Computed values

At the r2SCAN level, the (11-20) surface of GaAl4PAs4 in R3m (8.0 Å film) shows a calculated lowest direct band-gap energy E_dir of 1.804 eV. According to PBE0@PBE, hexagonal WAsBr in No. 186 has a calculated lowest direct band-gap energy E_dir of 2.254 eV. According to LDA, neutral Ge_Sn in monoclinic ordered Sn0.5Ge0.5O2 in No. 14 (24-atom cell, from the pure elements) (remark: doubtful: it includes the strain energy of another functional's geometry) has a formation enthalpy of 1.22 eV. According to PBE+D3, the (001) facet of monoclinic silver diphosphide in No. 14 (7.2 Å film) (remark: doubtful: it includes the strain energy of another functional's geometry) has a surface energy σ of 1.22 J/m^2. At the PBE level, Zn4CdS4Se in Cm shows an average electron effective mass of 0.14 mₑ. At the PBEsol level, Cd_Ga (site 3 of 3) in trigonal ordered Ga0.5Al0.5As in No. 156 (1 in 9) shows a calculated E_LUMO − E_HOMO of 0.000 eV. At the PET-OMat-S (machine-learned potential) level, Cl_Se in 2H-tungsten diselenide (1 in 16) (remark: doubtful: it includes the strain energy of another functional's geometry) shows a ΔE_sub of 0.75 eV. According to PBEsol, neutral Ge_i in rhombohedral ordered Ge0.75Si0.25 in No. 160 (28-atom cell) has a largest displacement of a host atom of 0.291 Å.